Calculated properties

low-density amorphous InGaZnO4 (5.53 g/cm³), O atom (bonded to 1 In and 2 Ga; 3.16 Å from the defect) at an O vacancy with one H 2.7 Å away (charge -1; as H on metal; the missing O was bonded to 1 Ga and 2 Zn; the metals nearest to the vacant site are Ga at 1.4 Å, Zn at 1.8 Å, Ga at 2.9 Å, Zn at 3.4 Å and Ga at 3.7 Å) | DFT-r2SCAN (remark: such values missed their lab check; a learned potential made the glass; metals trap two of the electrons, and in HSE06 such forms are almost never as stable as charge +1) | ¹⁷O QCC (C_Q): 5.55 MHz | η_Q: 0.23
amorphous mixed oxide of indium, gallium and zinc in the atomic proportions 3:2:1, O atom (bonded to 3 In; 3.69 Å from the defect) at an O vacancy holding one H (charge +1; as H on metal; the missing O was bonded to 2 In, 1 Ga and 1 Zn; nearest metals Ga at 1.9 Å, Zn at 2.1 Å, In at 2.3 Å, In at 2.7 Å and In at 3.2 Å) | LAK on r2SCAN geometries (remark: such values missed their lab check; a learned potential made the glass) | ¹⁷O QCC (C_Q): 4.84 MHz
amorphous mixed oxide of indium, gallium and zinc in the atomic proportions 5:1:6, O atom (neighbours Zn at 1.90 Å (which has 4 O), Zn at 2.01 Å (5 O), In at 2.06 Å (5 O); 3.16 Å from the defect) at an O vacancy holding one H (charge -1; as H on metal; the missing O was bonded to 3 In and 1 Zn; nearest metals Zn at 1.7 Å, In at 1.9 Å, In at 2.7 Å, Zn at 3.1 Å and In at 3.2 Å) | DFT-r2SCAN (remark: such values missed their lab check; a learned potential made the glass; metals trap two of the electrons, and in HSE06 such forms are almost never as stable as charge +1) | ¹⁷O QCC (C_Q): -2.88 MHz | η_Q: 0.78
amorphous indium zinc oxide with an atomic In:Zn ratio of 1:5, O atom (neighbours Zn at 1.86 Å (which has 2 O), Zn at 2.01 Å (4 O), Zn at 2.01 Å (4 O), In at 2.15 Å (5 O); 3.23 Å from the defect) at interstitial H (charge -1; as H on metal; nearest metals Zn at 1.7 Å, Zn at 1.7 Å, Zn at 1.9 Å, Zn at 3.1 Å and Zn at 3.2 Å) | DFT-r2SCAN (remark: such values missed their lab check; a learned potential made the glass; usually not the lowest form at this charge) | ¹⁷O QCC (C_Q): -2.84 MHz | η_Q: 0.48
amorphous mixed oxide of indium, gallium and zinc in the atomic proportions 1:3:6, O atom (bonded to 1 Ga and 2 Zn; 2.76 Å from the defect) at interstitial H (charge -1; as H on metal; nearest metals Zn at 1.7 Å, Ga at 1.9 Å, Ga at 2.8 Å, In at 2.8 Å and Zn at 2.9 Å) | DFT-r2SCAN (remark: such values missed their lab check; a learned potential made the glass; usually not the lowest form at this charge) | ¹⁷O QCC (C_Q): -3.74 MHz | η_Q: 0.74
amorphous indium zinc oxide with an atomic In:Zn ratio of 2:1, O atom (bonded to 4 In; 3.88 Å from the defect) at an O vacancy holding two H (charge 0; as two H on metals; the missing O was bonded to 3 In and 1 Zn; nearest metals In at 2.0 Å, In at 2.1 Å, In at 2.4 Å, Zn at 2.7 Å and In at 3.3 Å) | LAK on r2SCAN geometries (remark: such values missed their lab check; a learned potential made the glass; the sign means little, as η is near 1) | ¹⁷O QCC (C_Q): -1.20 MHz
amorphous gallium zinc oxide with an atomic Ga:Zn ratio of 1:1, O atom (of a hydroxyl; neighbours Zn at 1.89 Å (which has 2 O), Zn at 1.97 Å (4 O); H at 0.984 Å; 0.98 Å from the defect) at interstitial H (charge -1; as a hydroxyl; nearest metals Zn at 2.3 Å, Zn at 2.4 Å, Ga at 2.6 Å, Zn at 2.9 Å and Ga at 2.9 Å) | LAK on r2SCAN geometries (remark: such values missed their lab check; a learned potential made the glass; metals trap two of the electrons; includes a lasting rearrangement of the glass) | ¹⁷O QCC (C_Q): -4.93 MHz | η_Q: 0.23
amorphous indium gallium oxide with an atomic In:Ga ratio of 2:1, O atom (bonded to 1 In and 2 Ga; 2.76 Å from the defect) at an O vacancy (charge +2; the missing O was bonded to 1 In and 2 Ga; nearest metals Ga at 2.1 Å, Ga at 2.2 Å, In at 2.3 Å, Ga at 3.2 Å and In at 3.5 Å) | LAK on r2SCAN geometries (remark: such values missed their lab check; a learned potential made the glass) | ¹⁷O QCC (C_Q): 5.89 MHz
amorphous gallium zinc oxide with an atomic Ga:Zn ratio of 2:1, O atom (bonded to 2 Ga and 1 Zn; 3.44 Å from the defect) at interstitial H (charge -1; as H on metal; nearest metals Zn at 1.6 Å, Ga at 1.8 Å, Ga at 2.9 Å, Zn at 3.1 Å and Zn at 3.2 Å) | LAK on r2SCAN geometries (remark: such values missed their lab check; a learned potential made the glass; usually not the lowest form at this charge) | ¹⁷O QCC (C_Q): 5.59 MHz
amorphous mixed oxide of indium, gallium and zinc in the atomic proportions 3:1:1, O atom (bonded to 4 In; 3.20 Å from the defect) at an O vacancy (charge 0; the missing O was bonded to 4 In; nearest metals In at 1.8 Å, In at 2.1 Å, In at 2.4 Å, In at 2.6 Å and In at 3.8 Å) | LAK on r2SCAN geometries (remark: such values missed their lab check; a learned potential made the glass) | ¹⁷O QCC (C_Q): 2.60 MHz
amorphous In-Ga-Zn oxide (In:Ga:Zn = 1:1:4), O atom (of a hydroxyl; neighbours Zn at 2.04 Å (which has 5 O), Zn at 2.04 Å (4 O), Zn at 2.09 Å (4 O); H at 1.002 Å; 1.0 Å from the defect) at interstitial H (charge -1; as a hydroxyl; nearest metals Zn at 2.3 Å, Zn at 2.5 Å, Zn at 2.5 Å, Zn at 2.6 Å and Ga at 2.9 Å) | DFT-r2SCAN (remark: such values missed their lab check; a learned potential made the glass; it may ionize in a larger cell; metals trap two of the electrons, and in HSE06 such forms are almost never as stable as charge +1; includes a lasting rearrangement of the glass; the sign means little, as η is near 1) | ¹⁷O QCC (C_Q): 3.78 MHz | η_Q: 0.92
amorphous mixed oxide of indium, gallium and zinc in the atomic proportions 10:1:1, O atom (neighbours Ga at 1.85 Å (which has 4 O), Zn at 2.07 Å (5 O), In at 2.12 Å (4 O); 3.01 Å from the defect) at an O vacancy (charge 0; the missing O was bonded to 3 In and 1 Ga; nearest metals Ga at 1.7 Å, In at 1.9 Å, In at 2.4 Å, In at 2.9 Å and In at 3.5 Å) | DFT-r2SCAN (remark: such values missed their lab check; a learned potential made the glass) | ¹⁷O QCC (C_Q): -3.97 MHz | η_Q: 0.87
amorphous gallium zinc oxide with an atomic Ga:Zn ratio of 1:5, O atom (bonded to 1 Ga and 2 Zn; 2.10 Å from the defect) at interstitial H (charge -1; as a hydroxyl; nearest metals Zn at 2.3 Å, Zn at 2.5 Å, Zn at 2.8 Å, Zn at 3.0 Å and Zn at 3.4 Å) | LAK on r2SCAN geometries (remark: such values missed their lab check; a learned potential made the glass; metals trap two of the electrons, and in HSE06 such forms are almost never as stable as charge +1; includes a lasting rearrangement of the glass) | ¹⁷O QCC (C_Q): 4.42 MHz
amorphous gallium zinc oxide with an atomic Ga:Zn ratio of 5:1, O atom (bonded to 3 Ga; 3.00 Å from the defect) at an O vacancy (charge +2; the missing O was bonded to 3 Ga; nearest metals Ga at 2.0 Å, Ga at 2.1 Å, Ga at 2.7 Å, Ga at 2.7 Å and Zn at 3.2 Å) | LAK on r2SCAN geometries (remark: such values missed their lab check; a learned potential made the glass) | ¹⁷O QCC (C_Q): 4.53 MHz
amorphous indium gallium oxide with an atomic In:Ga ratio of 1:2, O atom (bonded to 1 In and 3 Ga at 1.88 to 2.33 Å), pristine structure from quench run 3 | DFT-r2SCAN (remark: such values missed their lab check; a learned potential made the glass) | ¹⁷O QCC (C_Q): 1.97 MHz | η_Q: 0.64
amorphous indium zinc oxide with an atomic In:Zn ratio of 1:1, O atom (bonded to 1 In and 3 Zn; 3.84 Å from the defect) at an O vacancy holding one H (charge +1; as H on metal; the missing O was bonded to 1 In and 3 Zn; nearest metals In at 1.8 Å, Zn at 2.1 Å, Zn at 2.3 Å, Zn at 3.1 Å and Zn at 3.3 Å) | HSE06 on r2SCAN geometries (remark: such values missed their lab check; a learned potential made the glass; includes a lasting rearrangement of the glass) | ¹⁷O QCC (C_Q): 3.03 MHz